DFT results

Calculations on tetragonal ordered Hf0.5Zr0.5TaGe in #107 (+1% uniaxial strain along [110]) with r²SCAN+SOC yield a computed bandgap energy of 0.0 eV.
Calculations on Cs2CaCd2S4 in C2/m with HSE06 yield a computed bandgap energy of 3.0 eV.
With PBEsol, we obtain for cubic Ba2 Fe1 La1 O6 in #225 (remark: not the ground state) a computed bandgap energy of 0.5 eV.
Calculations on TiSiC2 in P-4m2 (-2% uniaxial strain along [001]) with r2SCAN yield a computed bandgap energy of 0.6 eV.
Calculations on Ba2Sb2Se5 in P21/c with DD-PBE0 yield a computed bandgap energy of 1.8 eV.
With DD-r²SCANH, we obtain for rhombohedral ordered Cd0.25Hg0.25Zn0.5S in #160 (-4.5% uniaxial strain along [11-20], other dimensions held) a computed bandgap energy of 2.0 eV.
With PBEsol+DMFT, we obtain for orthorhombic Co1 Cu4 La2 Ni5 in #65 a computed bandgap energy of 0.0 eV.
Calculations on CdCN2 in I-42d with PBEsol yield a computed bandgap energy of 2.6 eV.
Calculations on BaZnOSe in P63mc with evGW0@r²SCAN yield a computed bandgap energy of 3.6 eV.
With HSE06, we obtain for tetragonal As4 Be1 Ge1 Si1 Zn1 in #82 a computed bandgap energy of 1.4 eV.
With AM05, we obtain for rhombohedral F1 H4 K5 in #166 (+2.4% shear strain between [0001] and [11-20]) a computed bandgap energy of 3.3 eV.
With evGW0@r²SCAN, we obtain for tetragonal ordered Cd0.25Hg0.5Zn0.25Te in #115 (-1% biaxial strain in the (110) plane) a computed bandgap energy of 0.8 eV.
With BEEF-vdW, we obtain for rutile SnO2 in P42/mnm (+1.6% uniaxial strain along [110], other dimensions held) a computed bandgap energy of 0.5 eV. In experiments on unstrained SnO2 (rutile, P42/mnm), the band gap is 3.59 eV (direct forbidden).
Calculations on orthorhombic aluminum selenide (Al2Se3) in #44 with DSH yield a computed bandgap energy of 3.0 eV. In the lab, Al2Se3 (wurtzite, P63mc) shows a band gap of 3.1 eV (298 K).
With optB88-vdW, we obtain for orthorhombic ordered Ga0.25Al0.75Sb0.75As0.25 in #25 a computed bandgap energy of 0.5 eV.
With HSE06, we obtain for CaCuIn5 in P4/mmm a computed bandgap energy of 0.0 eV.